Simulation summary

Pt(CH2)(CH3)(cod) adsorbed on Pt(111), cod: 1,5-cyclooctadiene by r2SCAN+rVV10//rev-vdW-DF2 (remark: the same calculation in rev-vdW-DF2 missed its lab check; an adsorbate's ring lies on the surface, and has nearly left its metal) -> formation energy (against Pt(s), CH4(g) and H2(g)) 8.60 eV
O vacancy close to the o-Hf$_{0.5}$Zr$_{0.5}$O$_{2}$(100)/a-Al$_{2}$O$_{3}$ heterointerface, 5.1 Å into the amorphous Al2O3 from interface 1, at a site bonded to 3 Al, Fermi level at the VBM of orthorhombic Hf0.5Zr0.5O2, against O2 molecules by r²SCAN (remark: one site in one model; a nearby site is lower; a lower state of another sort isn't counted; a lower structure may be missing; not checked against measurements) -> formation energy (charge +2) -0.44 eV
IrF adsorbed on Ir(111) precovered with 3.9 N per nm², 1.03 nm² cell by r2SCAN+rVV10//rev-vdW-DF2 (remark: the same calculation in rev-vdW-DF2 missed its lab check on clean surfaces) -> formation energy (against Ir(s), HF(g) and H2(g)) 1.36 eV, change in adsorption energy from the clean surface (positive if weaker) 0.71 eV
fluorine interstitial (F_i) in amorphous Ga-Zn oxide with Ga:Zn = 1:1, site where it relaxes to a fluoride ion in the -1 charge state, F coordinated to Ga (1.85 Å) and Zn (2.06 Å), Fermi level at the CBM, relative to ½F$_{2}$ by r²SCAN (remark: a learned potential made the glass; not checked against measurements; one site in one model) -> formation energy (charge -1) -3.50 eV
Si vacancy (V_Si) near the SiO$_{2}$/4H-SiC(11-20) interface, 3.8 Å into the 4H-SiC from interface 1, at a site bonded to 4 C, Fermi level at the VBM of 4H-SiC, against Si by HSE (remark: one site in one model; not checked against measurements) -> formation energy (charge -1) 9.41 eV, formation energy (charge -2) 11.81 eV, formation energy (charge -3) 14.70 eV, formation energy (charge -4) 18.11 eV
near-interface In_P in the Al$_{2}$O$_{3}$/In-terminated InP(001) system, 7.8 Å into the InP from interface 2, the lower cation-terminated (001) face of InP against Al2O3, at a site bonded to 4 In, Fermi level at the VBM of InP, against tetragonal In and black P by r²SCAN (remark: one site in one model; includes a wider rearrangement of the stack; not checked against measurements) -> formation energy (charge +3) 2.46 eV
V_Ga near the Al$_{2}$SiO$_{5}$/(0001)-oriented GaN interface, Ga-polar (0001) GaN/Al$_{2}$SiO$_{5}$ interface 1, 6.1 Å deep in GaN, 4 N neighbours, E$_{F}$ = E$_{VBM}$(GaN), referenced to α-Ga by HISS (remark: one site in one model; a broken-symmetry spin state; a hybrid's energy for a metal is a doubtful reference; not checked against measurements) -> formation energy (charge +1) 6.69 eV
hydrogen interstitial (H_i) in amorphous In-Nb oxide with In:Nb = 5:1, site-averaged, Fermi level at the conduction band minimum (n-type limit), ½H$_{2}$ reference by DD-PBE0 (remark: a learned potential made the glass; not checked against measurements; single trapped electrons weren't searched, and may be lower in hybrids) -> formation energy (charge +1) -0.34 eV, formation energy (charge -1, counting only the hydride at -1) 0.67 eV
interstitial Cl in amorphous In-Ga oxide (In:Ga = 3:1), at a site where it rests at charge -1 as a chloride ion, with Cl bonded to In at 2.56 Å, In at 2.60 Å, Fermi level at the conduction band minimum, against ½Cl2 by HSE06 (relaxed in HSE06) (remark: a learned potential made the glass; not checked against measurements; one site in one model) -> formation energy (charge -1) -0.01 eV
interstitial O in amorphous In-Ga-Zn oxide (In:Ga:Zn = 2:1:2), at a site where it rests at charge 0 as a peroxide ion, with O bonded to Zn at 1.95 Å, In at 2.14 Å, and O bonded to In at 2.17 Å, In at 2.34 Å, Fermi level at the conduction band minimum, against ½O2 by DD-PBE0 (remark: a learned potential made the glass; not checked against measurements, and a related check on crystals missed; a single hole may be bound too weakly; one site in one model) -> formation energy (charge -1) 0.29 eV
interstitial H near the interface of amorphous HfO2 on amorphous In2O3, 0.9 Å into the amorphous In2O3 from interface 1, bonded to 1 O at charge +1, bonded to 1 In at charge -1, Fermi level at the VBM of amorphous In2O3, against H2 molecules by HSE (remark: one site in one model; not checked against measurements) -> formation energy (charge +1) -3.50 eV
SiH$_{2}$Cl adsorbate on CoSi$_{2}$(111) (Si termination) precovered with diisopropyl-diazabutadiene at 0.7 nm⁻², 1.49 nm² cell, iPr-dad: 1,4-diisopropyl-1,4-diazabutadiene by optB88-vdW//rev-vdW-DF2 (remark: the same calculation in rev-vdW-DF2 missed its lab check on clean surfaces) -> formation energy (against SiH4(g), HCl(g) and H2(g)) -1.90 eV
As vacancy near the Al$_{2}$O$_{3}$/In$_{0.5}$Ga$_{0.5}$As(001) interface with As termination, 3.8 Å into the In0.5Ga0.5As from interface 1, the upper As-terminated (001) face of In0.5Ga0.5As against Al2O3, at a site bonded to 2 Ga + 2 In, Fermi level at the VBM of In0.5Ga0.5As, against grey As by HSE (remark: one site in one model; includes a wider rearrangement of the stack; not converged with the cell's size; not checked against measurements) -> formation energy (charge -1) 3.09 eV, formation energy (charge -2) 3.88 eV
adsorbed CH$_{3}$CH(CH$_{2}$)NC(CH$_{3}$)NCH(CH$_{3}$)CH$_{3}$ on Ni–Si-terminated NiSi(010) (lattice constants ordered b < a < c) by rev-vdW-DF2 (remark: this method missed its lab check) -> formation energy (against CH4(g), NH3(g) and H2(g)) 4.41 eV
Cl on O's site in amorphous In-Ga oxide (In:Ga = 1:5), mean over sites, Fermi level at the conduction band minimum, against ½Cl2 and ½O2 by r²SCAN (remark: a learned potential made the glass; not checked against measurements) -> formation energy (charge +1) 2.14 eV
cyclo[CH2CHCHCHCHCH] adsorbed on Ru(0001) precovered with 5.9 Cl per nm², 1.02 nm² cell by rev-vdW-DF2 (remark: this method missed its lab check on clean surfaces) -> formation energy (against CH4(g) and H2(g)) 5.43 eV, change in adsorption energy from the clean surface (positive if weaker) 1.51 eV